GaNbO$_6$Pb$_2$ (space group I4/m)
functional: MACE-MPA-0+D3(BJ) (machine-learned potential)
remark: without LO-TO splitting
highest zone-center phonon frequency: 764 cm⁻¹

KNaSe (space group P4/nmm)
functional: PBEsol+SOC
mean electron effective mass: 0.24 electron masses

Cs$_2$Te (space group Fm-3m)
functional: PBEsol+SOC
computed smallest direct gap: 2.008 eV
measured: Cs2Te (Pnma): band gap = 3.3 eV

Sc2TaRu3Si3 (space group Amm2)
functional: DFT (PBEsol)
formation energy: -0.88 eV per atom

AlBNP (space group Pmm2), biaxially strained by -2% in the (010) plane
functional: DFT-LDA
density of states within about 0.2 eV of the Fermi level: 0.166 states/eV per atom
mean Fermi velocity: 8.545 10⁵ m/s
mean in-plane stress, positive in tension: -3.595 GPa

PdNi5 (space group Cmmm)
functional: r2SCAN meta-GGA
lowest optical phonon at the zone centre (negative if imaginary): 151.7 cm⁻¹

HgTa$_3$ (space group Pm-3n)
functional: WC
computed band gap: 0.00 eV

TiWCu (space group P4/nmm)
functional: DFT (PBEsol)
volume: 14.3 Å³ per atom

ordered Sn$_{0.2}$Si$_{0.8}$C (space group I-4)
functional: DFT (PBEsol)
bulk modulus: 202 GPa

ordered Sc$_{0.875}$Al$_{0.125}$N (space group Cmmm)
functional: DFT (PBEsol)
lowest optical phonon at the zone centre (negative if imaginary): 187.2 cm⁻¹

Rb2TaSCl5 (space group I4mm)
functional: rev-vdW-DF2
bulk modulus: 17 GPa

4H-Au (space group P63/mmc)
functional: LDA+SOC
remark: without LO-TO splitting
highest zone-center phonon frequency: 158 cm⁻¹

Ga$_2$SrY (space group Amm2), at the lattice parameters of SrCaGa$_2$
functional: DFT (PBEsol)
mean distance to the nearest neighbour: 2.933 Å
mean distance from the Y site to its 6 nearest neighbours: 3.071 Å

Cu$_2$KNaSe$_2$ (space group P-3m1), biaxially strained by -2% in the (0001) plane
functional: HSE06 hybrid DFT
remark: without LO-TO splitting
highest zone-center phonon frequency: 221 cm⁻¹

CdHgMgO$_4$Zn (space group Cm)
functional: PBEsol+D3(BJ)
formation energy: -1.35 eV per atom

Fe$_3$Sn (space group Immm)
functional: PBEsol+DMFT
largest lasting moment of a d shell in the paramagnet: 2.410 μB
largest instantaneous moment of a d shell: 2.647 μB